rhombohedral Ca2Pt3Rh (space group R-3m), under +6.75% shear between [1-100] and [0001] / r2SCAN meta-GGA / DOS within ~0.2 eV of E_F: 0.392 states/eV per atom / elastic strain energy: 17.26 meV/atom / shearing stress: 4.457 GPa
monoclinic GaSc3SeTe5 (space group Pm) / HSE06 hybrid DFT (remark: doubtful) / calculated band-gap energy: 0.3 eV
orthorhombic C3TaZr2 (space group Immm) / r²SCAN+D3(BJ)-ATM / DOS within ~0.2 eV of E_F: 0.225 states/eV per atom / polarization-averaged intraband plasma energy: 5.564 eV / mean ρ_0 × λ over crystal directions: 12.71 10⁻¹⁶ Ω m²
tetragonal RuSiY (space group P4/nmm) / DFT (PBEsol) / minimum optical phonon frequency ω_min at the Γ point (imaginary modes negative): 130.8 cm^-1